O* on Si-terminated Mo3Si(110) with CO* preadsorbed at a coverage of 3.0 nm⁻², 1.35 nm² cell by RPBE//rev-vdW-DF2 (remark: the same calculation in rev-vdW-DF2 missed its lab check on clean surfaces) => formation energy ΔEf with respect to gaseous H2O and H2 -0.34 eV, E_ads − E_ads(clean surface), positive if weaker -0.09 eV
bare Ir(111), band of the rock of CH3 bonded to Ga (mixed with the rock of CH3 bonded to Ir; the highest in wavenumber of 3 such; one mode per cell) at the reacting site after the step GaMe3 → GaMe2* + Me*, 1.0 nm² cell by GGA-PBEsol (remark: such values missed their lab check in r2SCAN+rVV10; the product may have lower forms) => harmonic wavenumber 738 1/cm
dissociative electron attachment to gas-phase WOF4(AsH3) yielding F⁻ and WOF3(AsH3) by CCSD(T)//ωB97X-D3(BJ) (remark: not checked against measurements; some of this molecule's thresholds have a large triples correction) => thermodynamic threshold energy at 0 K 1.78 eV
Fe_2 on Ru(0001) with every fcc hollow filled by H, lowest form found, including any reaction with the surface by r²SCAN+rVV10 (remark: this method missed its lab check; it reacts with the surface, and a lower structure may well be missing) => Eb/n relative to isolated adatoms (positive = attractive) 0.56 eV, ΔE per atom relative to bulk metal 1.02 eV, Eb = (E_slab + n E_atom − E_cluster/slab)/n 3.87 eV
bare (110) surface of RuAl, ordered monolayer of the phosphonic acid C8H19O3P (R-PO(OH)2 → RPO3H* + ½ H2, R = octyl), 3.19 molecules per nm², 2 per cell by BEEF-vdW on rev-vdW-DF2 geometries (remark: this kind of calculation missed its lab check; r2SCAN+rVV10's magnetism here may be an artefact; such changes were mostly too negative) => Φ_coated − Φ_uncoated -1.28 eV
SiO2 (amorphous, OH surface density 4.1/nm²), etch step (*O)2SiCl2 + Cl2(g) → (*O)SiCl3 + *OCl (Cl2 breaking the Si-O back bond; once the site has reacted with 1 HCl), at the Si that starts bonded to O at 1.60, O at 1.61, Cl at 2.03 and Cl at 2.04 Å, whose 1.61 Å bond breaks, 1.45 nm² cell by HSE06-D3(BJ)//r²SCAN+rVV10 with a ωB97M-V cluster correction (remark: not checked against measurements; one patch of a glass that a learned potential made; one site of one small amorphous model; the surface is metastable, as it has a lower form) => binding energy of the reactant to the surface (negative if bound) -0.46 eV, reaction energy ΔEr (product relative to isolated reactants) 1.02 eV
Ga-Zn-O in the amorphous phase (Ga:Zn at. ratio 5:1), 60 Ga atoms, defect-free, quenched sample 5 by r²SCAN (remark: not checked against measurements; a learned potential made the glass) => mean initial-state Ga 1s BE shift of the 37 atoms with 4 O nearest neighbors (vs. the overall Ga mean) 0.00 eV, mean initial-state Ga 1s BE shift of the 22 atoms with 5 O nearest neighbors (vs. the overall Ga mean) 0.01 eV
the aqueous oxidation of the Si-H bond of Si(GeH3)3-H (a cluster model of SiGe) by ClO⁻, 3 further explicit waters, etchant at 1 mol/L, an alternative to the lowest path found, one-step oxidation by LC-ωPBE-D3(BJ)/SMD//B3LYP-D4 (remark: this method missed its lab check; only the oxidant's O transfer was searched, and its Cl transfer may be much faster) => free energy of activation ΔG_act (25 °C, max. rise from reactants or any prior minimum) 131.5 kJ mol⁻¹